RbScZnBrCl5 (space group P1) by B1WC (remark: doubtful: it includes the strain energy of another functional's geometry) → enthalpy of mixing ΔH_mix from the P312 end members RbScZnBr6 and RbScZnCl6 0.096 meV per atom